1T-ZrS2, phosphorus incorporated on the sulfur sublattice; r2SCAN+rVV10 with HSE06 band edges; zero-phonon energy for electron capture at a centre of charge 0: 1.11 eV; dFC (electron capture, initial charge state 0): 0.46 eV; avg. phonon energy (e⁻ capture at q = 0): 30 meV; lower bound on the electron–phonon coupling strength (Huang–Rhys S) for electron capture at defect charge 0: 15.2; classical nonradiative multiphonon (NMP) barrier for electron capture in charge state 0: 0.23 eV; emission peak energy for radiative electron capture in charge state 0: 0.65 eV
tetragonal Ag2BeGeSe4 [I-4], germanium-on-selenium antisite defect; r2SCAN with HSE06 band edges; ZPL for capture of a valence-band hole (initial charge state -1): 1.14 eV; E_rel (h⁺ capture at q = -1): 0.14 eV; mean phonon energy Eph for capture of a hole by the -1 charge state: 28 meV; lower bound on the electron–phonon coupling strength (Huang–Rhys S) for hole capture at defect charge -1: 5.0; classical barrier for nonradiative hole capture in charge state -1: 1.78 eV; peak photon energy emitted if hole capture by the -1 charge state is radiative: 1.00 eV